HSE06 run on wurtzite ZnO (space group P63mc), vacancy of Zn, charge -1, spin 1/2, about Cs symmetry, nucleus: Zn with 4 O at 1.92 to 2.01 Å, 2.01 Å from the atom with the most spin finished: quadrupole coupling eQVzz/h of ⁶⁷Zn = 16.8 MHz, field-gradient asymmetry η = 0.28, net spin on the atom (in its Voronoi cell) = 0.007 electrons, net s spin on the atom (in its PAW sphere) = -0.004 electrons, net p spin on the atom (in its PAW sphere) = -0.007 electrons, net d spin on the atom (in its PAW sphere) = 0.019 electrons